Calculated properties

r2SCAN run on GaGe2LiSe6 (space group Cc) finished: density = 4.26 g/cm3, ΔE vs. competing phases = 12 meV atom⁻¹, cohesive energy = 3.33 eV atom⁻¹ [measured: GaGe2LiSe6 (orthorhombic, Fdd2): density 4.384 g/cm³ (93 K, X-ray density)]
r2SCAN run on (02-21)-oriented AlFe6Ge surface (space group R-3m) finished: workfunction = 4.2 eV
PBEsol run on CHfNb (space group Pmn2_1) finished: formation energy = -0.6 eV atom⁻¹
r2SCAN run on Ag3CdIn (space group P21/m) finished: magnetic moment per atom = 0.0 μB per atom
r2SCAN run on CoTa5 (space group C2/m) finished: G = 77 GPa, modulus of elasticity in tension = 205 GPa
r2SCAN+rVV10 run on (001)-oriented CdCu2GeSeTe3 surface (space group Cm) finished: electron affinity (semilocal DFT) = 4.40 eV, ionization potential (semilocal DFT) = 4.64 eV
r2SCAN's bands with HSE06's correction to the gap (with spin-orbit coupling) run on In4S8Sn (space group R3m), temperature: 300, doping: 20 finished: calculated CBM − VBM energy difference with spin-orbit interaction (negative for overlap) = 1.32 eV
HSE06 run on SrPm4S5 (space group R-3m) (remark: 4f levels left out) finished: calculated electronic band gap = 0.0 eV
the study of a defect (r2SCAN, against HSE06's band edges, with one trapped carrier's self-interaction removed) run on ZrO2 (space group Pca21), F on O's site finished: E_f(defect) at EF = (EV + EC)/2 for the most favorable chemical potentials = -1.55 eV
r2SCAN run on NiZn3 (space group I4/mmm) finished: mean atomic volume = 13 Å3/atom
r2SCAN, against HSE06's band edges run on Cd3Te4Zn (space group I-42m), Pd interstitial (Pd_i) finished: defect donor level below the conduction band edge = 1.27 eV, ionization energy of the deepest defect level, measured from the nearer band edge = 0.38 eV
the study of a defect (r2SCAN, against HSE06's band edges) run on As4Be2GeSn (space group I-4), substitutional Bi impurity at the Sn site (BiSn) finished: E_f(defect) at EF = (EV + EC)/2 for the most favorable chemical potentials = 1.20 eV, defect formation energy at mid-gap on the lowest-energy site under the most favorable growth conditions = 1.20 eV
r2SCAN run on (10-14)-oriented Ga5NSr6 surface (space group R-3c) finished: r2SCAN molecular adsorption energy of NH3 = -0.75 eV
HSE06 run on wurtzite-derived Mg2N3Sb finished: minimum direct CB1–CB2 splitting near the CBM (HSE06, up to 5 eV) = 2.45 eV
r2SCAN+rVV10 run on (111)-oriented Ga3HoRu surface (space group Pm-3m) finished: surface energy σ = 1.8 J/m^2
r2SCAN run on (100)-oriented Ga5In3O12 surface (space group Cm) finished: surface energy σ = 0.6 J/m^2